First-principles data

cubic Laves phase ScNi2, Al incorporated on the Ni sublattice (Al(Ni)), substituted fraction x = 1/16 by DFT-PBE => unit-cell parameter a 6.953 Å, average distance from the impurity site to the 6 nearest atoms 2.441 Å, relative variation of the volume per atom 1.578 %
Si7Ge (P-43m) by DFT-r2SCAN => unit-cell parameter a 5.475 Å